First-principles data

Task: estimate the DFT (PBEsol) result for ordered ZnS0.4Te0.6 (I-4m2).
Answer: lowest optical phonon frequency at Γ (imaginary shown as negative) 43.61 cm-1

Task: estimate the DFT (PBEsol) result for SnRu5Ti4 (P4/mmm).
Answer: lowest optical phonon frequency at Γ (imaginary shown as negative) 66.52 cm-1

Q: What does DFT (PBEsol) give for Al3Cu7 (C2/m)?
A: The lowest optical phonon frequency at Γ (imaginary shown as negative) is 91.01 cm-1.

Q: What does DFT (PBEsol) give for AuV4SiC2 (P-6m2)?
A: The lowest optical phonon frequency at Γ (imaginary shown as negative) is 82.50 cm-1.

Task: estimate the DFT-LDA result for Bi2Sb2Se3Te3 (P2/m).
Answer: lowest optical phonon frequency at Γ (imaginary shown as negative) 39.43 cm-1

Task: estimate the DFT (PBEsol) result for MgLaAg2 (P63/mmc).
Answer: lowest optical phonon frequency at Γ (imaginary shown as negative) 52.97 cm-1

Q: What does PET-OMAD-S (machine-learned potential) give for In2Sc2YN5 (I4/mmm)?
A: The lowest optical phonon frequency at Γ (imaginary shown as negative) is 90.71 cm-1.

Q: What does PET-OMat-S (machine-learned potential) give for MoV2CrN4 (P3m1)?
A: The lowest optical phonon frequency at Γ (imaginary shown as negative) is 137.7 cm-1.